Calculated properties

aluminum-doped 4H-SiC with a doping concentration of 10^20.23 cm⁻³, grown at 1800 °C, an anion share of 1 and a hydrogen pressure of 10^−1 bar
functional: VASP (PBEsol)
remark: hydrogen from H2 or its compound with the anion, whichever gives it the lower chemical potential
log10 of the free hole concentration p in cm⁻³: 19.85
log10 of the compensating charge density in e/cm³: 16.17
log₁₀ of the solubility C_sol in cm⁻³: 20.32
μ − μ_sat: -0.106 eV